First-principles data

[LAK on r²SCAN geometries] amorphous indium gallium oxide with an atomic In:Ga ratio of 1:5, In atom (bonded to 6 O; 3.47 Å from the defect) at interstitial H (charge -1; as a hydroxyl; nearest metals Ga at 2.6 Å, Ga at 2.7 Å, Ga at 2.8 Å, Ga at 2.9 Å and Ga at 3.0 Å) (remark: such values missed their lab check, which had only other elements; a learned potential made the glass; metals trap two of the electrons, and in HSE06 such forms are almost never as stable as charge +1; includes a lasting rearrangement of the glass): nuclear quadrupole interaction constant C_Q(¹¹⁵In) = -176 MHz
[detailed balance with unit sticking on r²SCAN+rVV10//rev-vdW-DF2] Al(EtCp)(CH3)2 adsorbed on Al/Ru-terminated RuAl(110) (remark: the same calculation in rev-vdW-DF2 missed its lab check on binding energies; an adsorbate's ring lies on the surface, and has nearly left its metal; the slab's lower magnetic state isn't used): desorption rate constant at 200 °C, log10(k/s⁻¹) = -16.5, desorption rate constant at 300 °C, log10(k/s⁻¹) = -9.9, desorption rate constant at 400 °C, log10(k/s⁻¹) = -5.3
[hybrid DFT (HSE06)] zircon-type hafnium orthosilicate, manganese at the hafnium position, μ_tot(q = 0) = 3 μB, μ_tot(q = -1) = 4 μB: ΔQ (0/-1) = 2.61 amu^½ Å, largest shift in atomic position between the relaxed 0 and -1 charge states = 0.24 angstrom
[DFT (r2SCAN)] zinc(II) oxide (ZnO), platinum interstitial: nearest-neighbour Pt–O distance, charge state +1 = 1.93 angstrom, nearest-neighbour Pt–O distance, charge state 0 = 2.02 angstrom
[DFT (PBEsol)] amorphous solid Ir65Ta35, melt-and-quench method (remark: a learned potential made the glass): min. Ta–Ta NN distance = 2.71 angstrom, minimum Ta–Ir pair distance r_min = 2.44 angstrom, min. Ir–Ir NN distance = 2.44 angstrom
[hybrid DFT (HSE06)] interstitial O near the SiO2/Si0.75Ge0.25(001) interface, with the Si0.75Ge0.25 strained to Si, in Si0.75Ge0.25, 0.8 Å from interface 2, bonds to 2 Si in charge state 0, to 2 Si in charge state -2 (remark: one site in one model; its rebonding leaves an atom further out short of a bond; this method missed its lab check): isotropic Si-29 hyperfine coupling constant of the atom with the largest spin density, charge state -1 = -270.0 MHz
[HSE06 on r²SCAN geometries] amorphous In-Ga oxide (In:Ga = 1:1), O atom (bonded to 1 In and 2 Ga; 2.77 Å from the defect) at an O vacancy holding one H (charge -1; as H on metal; the missing O was bonded to 1 In and 2 Ga; nearest metals Ga at 2.0 Å, Ga at 2.2 Å, In at 2.3 Å, In at 2.8 Å and In at 3.5 Å) (remark: such values missed their lab check; a learned potential made the glass; metals trap two of the electrons, and in HSE06 such forms are almost never as stable as charge +1; includes a lasting rearrangement of the glass): ¹⁷O NMR quadrupolar coupling parameter C_Q = -5.39 MHz
[DFT (r2SCAN)] Ti_Si at the (114)[1-10] symmetric tilt grain boundary in C11b MoSi2, segregation site: most compressed Si, boundary area per solute atom = 0.81 nm² (remark: not checked against measurements): E_seg vs. substitutional solute in bulk MoSi2 (E_seg < 0: segregation favored) = -0.52 eV
[RPBE//r²SCAN+rVV10] (10-14) surface of MgCl2, reaction Mg* + SMe2(g) → Mg(SMe2)* at a top Mg atom (originally bonded to 5 Cl), periodic surface cell, 1.56 nm² in area (remark: not checked against measurements): reaction energy of the ligand's uptake = -0.30 eV
[rev-vdW-DF2] Al(CH3)3I* → Al(CH3)3* + I* on η2-CuAl(001) (Al/Cu-terminated, axis convention b < c < a) (remark: this method missed its lab check; only an estimate, as no saddle converged): forward activation barrier from the adsorbed reactant = 0.40 eV
[harmonic transition-state theory on RPBE//rev-vdW-DF2] dissociation of adsorbed MoO2Br2 into MoOBr2* and O* on Si-terminated Mo3Si(110) bearing 3.7 N(CH3)2 per nm², slab area 1.35 × 10⁻¹⁴ cm² per cell (remark: the layer rearranges into a higher form than its reference, and a lower one may exist; the search may have missed a lower arrangement of the layer; may be too fast, as any rise to the separated fragments isn't counted): log10 γ (reaction probability per gas-phase collision with the surface, no blocking by the layer, 300 °C) = -15.6
[r²SCAN+rVV10//rev-vdW-DF2] the reaction Al(CH3)2Cl* → Al(CH3)2* + Cl* on Al/Sc-terminated Al3Sc(111) precovered with 16.4 Al per nm², 1.16 nm² cell (remark: the same calculation in rev-vdW-DF2 missed its lab check on clean surfaces' barriers; the surface itself rearranges): ETS relative to the gas-phase reactant = -0.94 eV
[DFT (r2SCAN)] m-phase ZrO2(010) film between TiN(001) contacts with 5.5 added oxygen atoms per square nanometer, N atom (bonded to 5 Ti at 2.00 to 2.33 Å; 2.9 Å from the defect's centre; in the electrode's outer plane) at interstitial Cl (2.3 Å into the monoclinic ZrO2(010) from the electrode's outer plane) in a stack (remark: one small model of the interface): ground-state QTAIM charge of N = -1.62 e
[CCSD(T)//ωB97X-D3(BJ)] the gas-phase dissociative electron attachment e⁻ + SeMe(tBu) → Se(tBu)⁻ + CH3 (remark: not checked against measurements): thermochemical reaction threshold ΔE(0 K) = 0.71 eV
[DFT (r2SCAN)] indium(III) phosphide (InP) (space group No. 216), Mn_In at the In core of the perfect 60° dislocation, Burgers vector 1/2⟨110⟩, line along ⟨110⟩, glide plane (111), core structure: glide set, with a 5/7 ring and a single period, one defect per 16.7 Å of line (remark: this method missed its lab check in Si; includes the potential of a charged line, which depends on the cell): defect–dislocation interaction energy, attraction counted as positive, Fermi energy 0.22 eV above the valence band edge = 0.50 eV, defect–dislocation interaction energy, attraction counted as positive, Fermi energy 0.89 eV above the valence band edge = 0.26 eV
[r²SCAN on r²SCAN+rVV10 geometries] bare Cu(100), Cl atom (bonded to Mo, and to 2 Cu of the surface) of intact adsorbed MoO2Cl2, coverage 0.99 per nm² (remark: at best metastable, as a reacted form is lower): ground-state QTAIM charge of Cl = -0.58 e, final-state partial charge on Cl from Bader analysis, including the charge of the core hole = -0.04 e, adsorbate Bader electron gain in the core-hole state (overstates charge transfer) = 0.61
[LAK on r²SCAN geometries] Ge-doped AlP (F-43m, 6.25% of Al sites substituted, 1.5×10²¹ cm⁻³), neutral dopants on a regular lattice, r2SCAN cell of the dopant-free crystal, SOC off (remark: not checked against measurements; its carriers are neither clearly free nor bound): energy shift of the top of the valence band on doping, with the cores of the host atoms lined up = -0.041 eV, valence-band-edge spectral weight after doping = 99 %, Ge share of the VB edge = 1.1 %, valence band edge spin splitting (minority minus majority) = 0.020 eV, dopant-induced CB edge shift (host-core reference) = -0.054 eV, Bloch spectral weight of the CB edge = 99 %
[DFT (r2SCAN)] amorphous In-Ga-Zn-O (In:Ga:Zn = 1:3:6), Ga atom (bonded to 4 O; 3.49 Å from the defect) at an O vacancy (charge 0; the missing O was bonded to 1 Ga and 3 Zn; nearest metals Zn at 1.5 Å, Ga at 1.6 Å, Zn at 2.0 Å, Zn at 2.7 Å and Zn at 3.5 Å) (remark: such values missed their lab check; a learned potential made the glass): ⁷¹Ga QCC (C_Q) = 13.7 MHz, EFG asymmetry parameter η = 0.60
[r²SCAN+rVV10] α-cristobalite SiO2(101) with 4.9 single silanols per nm², gain peak (mostly the symmetric C-H stretch of CH3 bonded to C) in the infrared difference spectrum (after less before, reacting groups only, field normal to the surface, 20 cm-1 line width) of the step O-H* + Ru(EtCp)(dmpd) → O-Ru(dmpd)* + EtCpH (dmpd = 2,4-dimethylpentadienyl), 1.6 nm² cell (remark: not checked against measurements; the product may have lower forms): integrated absorption intensity A gained per cell, as for one IR line of equal height = 10 km/mol
[r²SCAN + one-dimensional multiphonon theory with HSE06 coupling] monoclinic zirconium dioxide (space group No. 14), manganese at the zirconium position, μ_tot(q = 0) = 3 μB, μ_tot(q = -1) = 4 μB (remark: the host also self-traps holes; other routes probably dominate; depends on where the coupling is taken; such values missed their lab check badly, and real capture can be far faster): hole capture cross section by direct multiphonon emission at 300 K for the defect in charge state -1 = 6.3e-16 cm²
[LAK on r²SCAN geometries] amorphous indium zinc oxide with an atomic In:Zn ratio of 2:1, In atom (bonded to 6 O; to 5 O without the defect; 2.95 Å from the defect) at an O vacancy (charge +2; the missing O was bonded to 3 In; nearest metals In at 1.9 Å, In at 2.2 Å, In at 2.5 Å, In at 3.0 Å and In at 3.2 Å) (remark: such values missed their lab check, which had only other elements; a learned potential made the glass): nuclear quadrupole interaction constant C_Q(¹¹⁵In) = 144 MHz
[HSE06 on r²SCAN+rVV10 geometries] SnS-type Janus monolayer PbGeTe2 having Ge–Te atoms on the top face and Pb–Te atoms on the bottom face, relaxed from a polar initial structure (remark: not checked against measurements; another form is lower than the polar one): calculated energy gap = 1.40 eV
[hybrid DFT (HSE06)] 4H-silicon carbide, defect pair of vanadium at the silicon position and sulfur at the carbon position, 4H polytype, charge +1, spin 1, on the quasi-cubic site of C and the quasi-cubic site of Si, about C3v symmetry, nucleus: C with 4 Si at 1.93 to 1.95 Å and 1 V at 2.48 Å, 2.48 Å from the atom with the most spin: ¹³C Fermi contact term a = -2.91 MHz, ¹³C anisotropic hyperfine parameter b (A∥ = a + 2b) = 0.28 MHz, integrated spin magnetization in the atom's Voronoi volume = 0.016 electrons, atomic s spin population ρs (PAW sphere) = -0.001 electrons, integrated p spin density inside the atomic PAW sphere = 0.005 electrons
[transition-state theory on r²SCAN+rVV10] NH2/NH-terminated β-Si3N4(0001) (6.0 NH2 nm⁻², 6.0 NH nm⁻²), reaction N-H* + VCl4 → N-VCl3* + HCl (first ligand exchange), slab model with a 1.50 nm² lateral cell (remark: this method missed its lab check on barriers; a lower path may exist): log10 of the rate in s⁻¹ per unoccupied site for gas-phase reactant at 1 Torr crossing the barrier at 100 °C = 1.6, log10 of the rate in s⁻¹ per unoccupied site for gas-phase reactant at 1 Torr crossing the barrier at 200 °C = 1.4, log10 of the rate in s⁻¹ per unoccupied site for gas-phase reactant at 1 Torr crossing the barrier at 300 °C = 1.2, log10 of the rate in s⁻¹ per unoccupied site for gas-phase reactant at 1 Torr crossing the barrier at 400 °C = 1.1, log10 of the surface reaction rate constant in s⁻¹, starting from the adsorbed state, at 100 °C = 1.7, log10 of the surface reaction rate constant in s⁻¹, starting from the adsorbed state, at 200 °C = 4.1
[r²SCAN+rVV10] monoclinic HfO2(-111) bearing 2.3 terminal OH and 2.3 bridging OH per nm² (hydroxylated), reaction O-TiCl3* + H2O → O-TiCl2(OH)* + HCl (co-reactant's ligand exchange; following O-H* + TiCl4 → O-TiCl3* + HCl; the grafted Ti is bonded to two O of the surface), simulation box cross-sectional area: 1.31 nm2: ΔZPE_ads (pre-reaction state) = 0.11 eV, ZPE contribution to ΔE_rxn (separated products relative to separated reactants) = -0.08 eV
[LDA on rescaled PBEsol geometries] cobalt (Co) (space group No. 194), (30-34) face, vicinal, unreconstructed, terrace plane: (10-11), terrace termination: short d12, edge termination: lowest PBEsol energy, min. CN: 7 (Co) (remark: not checked against measurements): surface energy = 3.21 J m-2 [lab value: Co (phase not stated): mean surface energy = 2.282 J/m² (high temperature, printed temperature unit doubtful)]
[DFT (r2SCAN)] amorphous Ga-Zn oxide (Ga:Zn = 1:1), O atom (bonded to 3 Ga; 1.87 Å from the defect) at interstitial H (charge -1; as a hydroxyl; nearest metals Zn at 2.2 Å, Zn at 2.5 Å, Ga at 2.7 Å, Ga at 2.8 Å and Ga at 3.0 Å) (remark: such values missed their lab check; a learned potential made the glass; metals trap two of the electrons; the sign means little, as η is near 1): ¹⁷O NMR quadrupolar coupling parameter C_Q = -4.56 MHz, EFG asymmetry parameter η = 0.99
[DFT (r2SCAN)] extra iridium atom in phosphosilicate glass with a 1:8 P-to-Si ratio, for q = +1, averaged over cells with only the lowest-energy site of each counted (remark: this method missed its lab check; the glass is a bond-switching model): distance from Ir to its nearest neighbor = 1.96 angstrom
[detailed balance with unit sticking on r²SCAN+rVV10//rev-vdW-DF2] Cu(hfac)(vtms) adsorbed on Al/Cu-terminated θ-CuAl2(101), hfac: hexafluoroacetylacetonate, vtms: vinyltrimethylsilane, SiC5H12 (remark: the same calculation in rev-vdW-DF2 missed its lab check on binding energies; some starts fell apart, so it may be short-lived): desorption rate constant at 200 °C, log10(k/s⁻¹) = -7.5, desorption rate constant at 300 °C, log10(k/s⁻¹) = -3.0, desorption rate constant at 400 °C, log10(k/s⁻¹) = 0.1
[hybrid DFT (HSE06)] aluminum nitride (AlN), defect pair of a nitrogen vacancy and gallium at the aluminum position, charge -2, spin 1/2, about Cs symmetry, nucleus: Al with 4 N at 1.86 to 1.90 Å, 5.25 Å from the atom with the most spin, mean of 2 alike: ²⁷Al quadrupolar coupling constant = -2.96 MHz, EFG asymmetry parameter η = 0.71, integrated spin magnetization in the atom's Voronoi volume = 0.010 electrons, atomic s spin population ρs (PAW sphere) = 0.003 electrons, integrated p spin density inside the atomic PAW sphere = 0.003 electrons, d-orbital spin population in the atom's PAW sphere = 0.001 electrons
[RPBE//r²SCAN+rVV10] bulk LaF3 (space group P-3c1), etch reaction LaF3(s) + 3 CH3SH(g) → La(SCH3)3(g) + 3 HF(g) (remark: only r2SCAN+rVV10 has a lab check's verdict): overall reaction energy, normalized per atom removed = 5.38 eV
[r²SCAN+rVV10] zero-bias junction of FE Hf0.5Zr0.5O2(001) (Pca2_1) with Ta-terminated TaN(111) on both sides, 8 cation planes thick, ordered alloy, rock-salt TaN strained to fit the film, abrupt single-domain model, polarization counted from cubic fluorite, with 1/2 O added for each outermost cation at its top interface, polarized toward the top interface, at the interface that the polarization points toward (remark: not checked against measurements; an electrode reconstructed): Hf(film)–Ta(electrode) contacts per unit interface area = 11.4 per nm², minimum distance between Hf in the film and Ta in the electrode = 3.09 angstrom, mean contact distance between the film's hafnium and the electrode's tantalum atoms = 3.43 angstrom